HSE06, on the structure from r2SCAN, of the electrons alone, at long wavelengths gives Ba2CaO3 in P-3m1 a birefringence in HSE06 of 0.003 and a refractive index in HSE06 of 1.910.